DFT results

1. CoNiAl2 in P4/mmm: PBEsol (remark: without LO-TO splitting) highest phonon wavenumber at q = 0 (without LO–TO splitting) 386 cm-1